## (1 1 1) La3Os2O10 surface (space group C2/m), a half layer of O termination above O, O, La, OsO, O and O and, on the other side, a half layer of O termination above O, La, OsO, O and O
r2SCAN meta-GGA results
surface energy averaged over both terminations: 0.84 J/m²
mean direction-averaged surface stress (tensile positive): 0.5 N/m

## (11-20) CaAgP surface (space group P-62m), a half layer of Ag termination above 2 Ag and, on the other side, a half layer of Ag termination above 2 Ca
r2SCAN meta-GGA results
surface energy averaged over both terminations: 1.12 J/m²
mean direction-averaged surface stress (tensile positive): 0.8 N/m